PdPt2Sb2 [R-3m], uniaxially strained by -1% along [1-100]
functional: GGA-PBEsol
remark: without LO-TO splitting
maximum zone-center phonon frequency (no LO-TO splitting): 188 cm⁻¹

Li3NaS4Ti [P-43m]
functional: PET-OMat-S (machine-learned potential)
remark: without LO-TO splitting
maximum zone-center phonon frequency (no LO-TO splitting): 482 cm⁻¹

CsRb2TlCl6 [R3]
functional: SG4
remark: without LO-TO splitting
maximum zone-center phonon frequency (no LO-TO splitting): 239 cm⁻¹

AsGa2InS3 [Cm]
functional: SevenNet-0 (machine-learned potential)
remark: without LO-TO splitting
maximum zone-center phonon frequency (no LO-TO splitting): 360 cm⁻¹